| compound | system | theory | remark | apparent activation energy relative to the gas-phase reactant [eV] |
|---|---|---|---|---|
| reaction SiH3N(CH3)2* → N(CH3)2* + SiH3* on Si-terminated IrSi(011) (axes b < a < c) precovered with 7.6 Cl per nm² | 1.57 nm² cell | r2SCAN+rVV10//rev-vdW-DF2 | the same calculation in rev-vdW-DF2 missed its lab check on clean surfaces' barriers; the layer rearranges into a higher form than its reference, and a lower one may exist | 1.55 |